Simulation summary

PdGeS₃ (C2/m) by HSE06 with spin-orbit coupling → computed band gap 2.17 eV
Sr5Mo3O12 (P21/c) by r²SCAN → shear modulus G 62 GPa, Young's modulus 163 GPa